[LDA] Pt4Ni2Si3 (space group Amm2) (remark: doubtful: it includes the strain energy of another functional's geometry): energy relative to the composition-weighted average of Pt2Si and Ni2Si in their P-62m forms = 36.81 meV per atom